Formula & Symmetry & Functional & ΔE$_{mix}$ vs. P4/mmm YFe$_{2}$CoC and P4/mmm YCr$_{2}$CoC [meV per atom] \\
\hline
orthorhombic YCrFeCoC & Pmmm, No. 47 & PET-OMat-S (machine-learned potential) & 6.399 \\